## TaNbAs2O10 (Pm, no. 6)
r2SCAN meta-GGA results
m_e*: 0.41 m0

## HfTa2C3 (Immm, no. 71), (001) plane strained biaxially by -1.5%
DFT-LDA results
DOS within ~0.2 eV of E_F: 0.275 states/eV per atom
strain energy: 12.10 meV per atom
mean in-plane stress σ_∥ (positive = tensile): -11.25 GPa

## WTaRh3Al7 (P312, no. 149)
DFT (PBE) results
ρ_calc: 7.819 g/cm^3
mean nearest-neighbour (NN) spacing: 2.668 Å
lattice constant a: 4.949 Å
cell length c: 8.635 Å
⟨d⟩ from the Ta site to its 12 NNs: 2.829 Å

## GeSi9 (R3m, no. 160), (0001) plane strained biaxially by +1.5%
Tersoff (force field) results
average volume per atom: 21 Å³ per atom

## petedunnite (CaZnSi2O6) (C2/c, no. 15), strained +2.25% in shear between [100] and [010]
r2SCAN meta-GGA results
m_h* (harmonic average over directions): 2.543 m0
strain energy: 1.000 meV per atom
shearing stress (τ): 1.280 GPa

## InGa4AlP6 (P3m1, no. 156)
MACE-MPA-0 (machine-learned potential) results
shear modulus (VRH average): 39.68 GPa
Young's modulus (Voigt–Reuss–Hill average): 102.0 GPa
elastic stiffness constant C11: 131.7 GPa
elastic stiffness constant C12: 57.35 GPa
elastic stiffness constant C13: 41.34 GPa
elastic stiffness constant C33: 171.3 GPa

## Pb2TiSnO6 (Pmm2)
DFT (PBEsol) results
average volume per atom: 13 Å³ per atom

## Pt10Tl2AsP (Pmmm, no. 47), uniaxial [100] strain of -2.4%
DFT (PBEsol) results
average volume per atom: 16 Å³ per atom